compound & case & method & remark & result \\
\hline
amorphous MgAl2O4 & one He atom & transition-state theory on r2SCAN on r2SCAN+rVV10 geometries & not checked against measurements; a learned potential made the glass; uncertain by an order of magnitude or more; a real film may be far more permeable & common logarithm of the infinite-dilution permeability in mol m⁻¹ s⁻¹ Pa⁻¹ at T = 25 °C (median of 5 supercells) -41.5; common logarithm of the infinite-dilution permeability in mol m⁻¹ s⁻¹ Pa⁻¹ at T = 200 °C (median of 5 supercells) -31.2; common logarithm of the infinite-dilution permeability in mol m⁻¹ s⁻¹ Pa⁻¹ at T = 400 °C (median of 5 supercells) -26.0 \\
B-doped silica glass with B/Si = 4/15 (simulated as Si30B8O72) & one triplet O2 molecule & transition-state theory on rev-vdW-DF2 on r2SCAN+rVV10 geometries & not checked against measurements; the glass is a bond-switching model; the search can miss sites where the gas takes an electron or reacts; uncertain by an order of magnitude or more; a real film may be far more permeable & common logarithm of the infinite-dilution permeability in mol m⁻¹ s⁻¹ Pa⁻¹ at T = 25 °C (median of 5 supercells) -26.5; common logarithm of the infinite-dilution permeability in mol m⁻¹ s⁻¹ Pa⁻¹ at T = 200 °C (median of 5 supercells) -22.1; common logarithm of the infinite-dilution permeability in mol m⁻¹ s⁻¹ Pa⁻¹ at T = 400 °C (median of 5 supercells) -19.8; common logarithm of the infinite-dilution permeability in mol m⁻¹ s⁻¹ Pa⁻¹ at T = 900 °C (median of 5 supercells) -17.5 \\
amorphous GeS2 & one NH3 molecule, at one cell's bottleneck, in a ring of 9 Ge and 9 S atoms, centred 2.21 Å from the nearest atom of the undisturbed glass, closest contact N to Ge 2.17 Å & transition-state theory on r2SCAN+rVV10 & not checked against measurements; a learned potential made the glass; a lower path may be missing; the top is approximate, as no saddle converged; uncertain by an order of magnitude or more; a real film may be far more permeable & common logarithm of that cell's permeation coefficient in mol/(m s Pa) for a dilute gas at 200 °C -14.6; common logarithm of that cell's permeation coefficient in mol/(m s Pa) for a dilute gas at 400 °C -14.8 \\
glassy TiSi2O6 & one CO2 molecule, at one cell's bottleneck, in a ring of 3 Ti, 5 Si and 8 O atoms, centred 2.22 Å from the nearest atom of the undisturbed glass, closest contact O to O 2.50 Å & transition-state theory on r2SCAN+rVV10 & not checked against measurements; a learned potential made the glass; bonds of the glass change; for the intact gas, which may also react with the glass; counted from a lower form of the glass; uncertain by an order of magnitude or more; a real film may be far more permeable & common logarithm of that cell's permeation coefficient in mol/(m s Pa) for a dilute gas at 200 °C -28.1; common logarithm of that cell's permeation coefficient in mol/(m s Pa) for a dilute gas at 400 °C -24.3; common logarithm of that cell's permeation coefficient in mol/(m s Pa) for a dilute gas at 900 °C -20.5 \\
glassy Zr2Al2O7 & one Ne atom, at one cell's bottleneck, in a ring of 3 Al, 2 Zr and 5 O atoms, centred 1.2 Å from the nearest atom of the undisturbed glass, closest contact Ne to O 2.11 Å & transition-state theory on r2SCAN+rVV10 & not checked against measurements; a learned potential made the glass; bonds of the glass change; counted from a lower form of the glass; uncertain by an order of magnitude or more; a real film may be far more permeable & common logarithm of that cell's permeation coefficient in mol/(m s Pa) for a dilute gas at 25 °C -62.7; common logarithm of that cell's permeation coefficient in mol/(m s Pa) for a dilute gas at 200 °C -44.8; common logarithm of that cell's permeation coefficient in mol/(m s Pa) for a dilute gas at 400 °C -35.7 \\
glassy MgSiO3 & one Kr atom & transition-state theory on rev-vdW-DF2 on r2SCAN+rVV10 geometries & not checked against measurements; a learned potential made the glass; uncertain by an order of magnitude or more; a real film may be far more permeable; in some cells a lower path may be missing, or counted from a lower form of the glass, or one of the path's saddles is unconfirmed, so the barrier may be too low & common logarithm of the infinite-dilution permeability in mol m⁻¹ s⁻¹ Pa⁻¹ at T = 25 °C (median of 5 supercells) -87.9; common logarithm of the infinite-dilution permeability in mol m⁻¹ s⁻¹ Pa⁻¹ at T = 200 °C (median of 5 supercells) -60.7; common logarithm of the infinite-dilution permeability in mol m⁻¹ s⁻¹ Pa⁻¹ at T = 400 °C (median of 5 supercells) -46.9; common logarithm of the infinite-dilution permeability in mol m⁻¹ s⁻¹ Pa⁻¹ at T = 900 °C (median of 5 supercells) -33.0 \\